First-principles data

r2SCAN+rVV10 predicts that MgO:Be (rock salt, 4 Be_Mg in 16 f.u.) (single SQS, (001) film under -1% biaxial strain, space group P1) (remark: not checked against measurements) has an average bond length at the Be sites of 1.592 Å, a shortest Be bond length of 1.544 Å, a Be effective coordination number of 2.9, a greatest distance of any Be atom from its ideal site of 0.93 Å, an average bond length at the Mg sites of 2.070 Å and a shortest Mg bond length of 1.957 Å. r2SCAN+rVV10 gives w-BeO with a 180° domain wall on (10-10) (zigzag IDB*, +4% biaxial strain in the c-plane) a mean Be bond length inside a domain of 1.679 Å, a mean bond length d_av of Be in the domain-wall layer of 1.675 Å and a mean beryllium bond length at the transition state of the moving domain wall of 1.688 Å.